We ran PET-OMat-S+D3(BJ) (machine-learned potential) on HfTiZr₂O₈ [#2] (remark: doubtful: the cell and its end members may not have kept one structure) and found that its mixing enthalpy with respect to P21/c HfZrO₄ and P21/c TiZrO₄ is 8.051 meV per atom.